| Compound | System | Method | Remark | Energy relative to the polar Pca21 phase [meV per formula unit] |
|---|---|---|---|---|
| antipolar Pbca phase of HfO2 with Mg and Nb substituted on 6.25% and 12.5% of the cation sites, respectively | cell and ions relaxed to zero stress, single Hf26Nb4Mg2O64 SQS cell | DFT-LDA | not checked against measurements | -13.2 |
| m-phase HfO2 (P21/c) containing yttrium at 6.25% and molybdenum at 3.12% of all cations | cell and ions relaxed to zero stress, single Hf29Y2MoO64 SQS cell | r2SCAN+rVV10 | not checked against measurements | -35.3 |
| orthorhombic Pbca (antipolar) HfO2 doped with Ca at a 3.12% cation-site fraction and O-deficient through 1.56% compensating and 3.12% uncompensated O-site vacancies | cell and ions relaxed to zero stress, single Hf31CaO61 SQS cell | HSE06 on r2SCAN+rVV10 geometries | not checked against measurements | -9.0 |
| non-polar orthorhombic (Pbcn) HfO2 with Y on 3.12% of the cation sites and P on 3.12% of the cation sites | stress-free, one quasi-random Hf30YPO64 cell | r2SCAN+rVV10 | not checked against measurements | 66.3 |
| magnesium- and molybdenum-codoped HfO2, space group Pbcn (No. 60), cation-site fractions 6.25% Mg and 6.25% Mo | cell and ions relaxed to zero stress, single Hf28Mg2Mo2O64 SQS cell | HSE06 on r2SCAN+rVV10 geometries | not checked against measurements | -28.7 |
| antipolar orthorhombic (Pbca) HfO2 with Mg on 3.12% of the cation sites and Nb on 6.25% of the cation sites | stress-free, one quasi-random Hf29Nb2MgO64 cell | DFT-LDA | not checked against measurements | -17.9 |
| La:Hf0.75Zr0.25O2 in the antipolar Pbca phase, 12.5 cation% La, with compensating V_O on 3.12% of O sites | cell and ions relaxed to zero stress, single Hf21Zr7La4O62 SQS cell | r2SCAN meta-GGA | not checked against measurements | -3.1 |
| monoclinic (P21/c) Hf0.5Zr0.5O2 with Al on 9.38% of the cation sites and V on 9.38% of the cation sites | stress-free, one quasi-random Hf13Zr13Al3V3O64 cell | HSE06 on r2SCAN+rVV10 geometries | not checked against measurements | -69.6 |
| tetragonal (P42/nmc) HfO2 co-doped with 6.25 at.% Mg and 6.25 at.% W (cation basis) | cell and ions relaxed to zero stress, single Hf28Mg2W2O64 SQS cell | r2SCAN+rVV10 | this method missed its lab check; the tetragonal cell is distorted, and is tetragonal only on average | 41.2 |
| tetragonal (P42/nmc) ZrO2 with C on 3.12% of the anion sites and compensating vacancies on 3.12% of the O sites | stress-free, Zr32C2O60 cell | HSE06 on r2SCAN+rVV10 geometries | the same calculation in r2SCAN+rVV10 missed its lab check | -2.7 |
| Ba:Hf0.25Zr0.75O2 in the antipolar Pbca phase, 6.25 cation% Ba, with compensating V_O on 3.12% of O sites | cell and ions relaxed to zero stress, single Zr23Hf7Ba2O62 SQS cell | DFT-LDA | not checked against measurements | -21.9 |
| La-doped m-HfO2 (P21/c, 12.5% cation substitution, charge-compensating vacancies at 3.12% of O sites, dopants sequentially filling neighboring cation planes normal to the polar-phase b axis) | fully relaxed Hf28La4O62 supercell | DFT (PBEsol) | not checked against measurements | -25.3 |